Calculations on the (Zr$_{\mathrm{Al}}$–Be$_{\mathrm{Al}}$) defect complex in Al1 N1 (charge +1, spin 1/2, about C1 symmetry, nucleus: Al with 4 N at 1.87 to 1.90 Å, 1.89 Å from the atom with the most spin, the lower in isotropic coupling's size of 2 such) with DFT-HSE06 yield a ²⁷Al C$_{Q}$ of 5.13 MHz, an electric field gradient asymmetry parameter of 0.28, a N↑ − N↓ in the atom's Voronoi cell of -0.002 electrons, a local s-channel spin population (PAW-sphere projection) of -0.003 electrons, an atomic p spin population ρ$_{p}$ (PAW sphere) of -0.005 electrons and an integrated d spin density inside the atomic PAW sphere of 0.004 electrons.
With DD-PBE0 on HSE06 geometries, we obtain for the (V$_{\mathrm{O}}$–Ga$_{\mathrm{Al}}$) defect complex in sapphire (Al$_{2}$O$_{3}$) (charge -1, spin 1/2, about C1 symmetry, nucleus: Al with 5 O at 1.87 to 2.02 Å, 2.59 Å from the atom with the most spin) a ²⁷Al C$_{Q}$ of -7.92 MHz and a N↑ − N↓ in the atom's Voronoi cell of 0.233 electrons.